Computed values

HLE17 gives Ni2PtAl3 (P3m1) ((10-10)-plane biaxial strain: -1%) a density of states N(E) averaged over approximately EF ± 0.2 eV of 0.426 states/eV per atom.